- Pb₂ZrTiO₆ (PZT 50/50) (R3m), Mo-for-Pb substitution, at the 3a Wyckoff position with 9 O nearest neighbours, average distance 2.77 Å: DFT-HSE06 (remark: this charge state isn't settled) displacement of the Mo atom from the lattice site (charge +1) 1.02 Å